{"formula": "Ag substituting for Al at the Σ5 (210)[001] symmetric tilt grain boundary in L12 Al3Sc", "case": "one solute atom per 1.12 nm²", "xc": "DFT-r2SCAN", "remark": "not checked against measurements", "segregation energy from a substitutional site in bulk Al3Sc (negative if bound) (most stable site) [eV]": -0.59}
{"formula": "S replacing Al at the coincidence interface of Al3Sc(111) with O-terminated α-quartz SiO2(0001)", "case": "1 solute per 0.87 nm², 3:4 surface unit cell match, twist angle 30°, SiO2 strain 1.7% and 1.7%", "xc": "DFT-r2SCAN", "remark": "not checked against measurements; an idealized interface, with no sites tried inside the SiO2; the partner has distorted; a lower structure may exist", "segregation energy from a substitutional site in bulk Al3Sc (negative if bound) (most stable site) [eV]": -3.04}